Simulation summary

Calculations on La3Ta2N3O4 (space group I-4m2) ([110] axis strained uniaxially by -1.5%) with r2SCAN yield an a-axis lattice constant of 4.028 Å, a unit-cell parameter c of 20.81 Å, a D_calc of 8.703 g cm⁻³, an average nearest-neighbor distance of 2.170 Å, a shortest O nearest-neighbour distance of 2.020 Å and a distance from oxygen to the furthest atom in its first coordination sphere of 2.329 Å.
Calculations on CdZn5O6 (space group Cm) (biaxially strained by +1.2% in the (100) plane) with LDA yield an a-axis lattice constant of 16.77 Å, a unit cell dimension b of 3.263 Å, a unit-cell parameter c of 5.693 Å, a D_calc of 6.066 g cm⁻³, an average nearest-neighbor distance of 1.966 Å and a shortest O nearest-neighbour distance of 1.921 Å.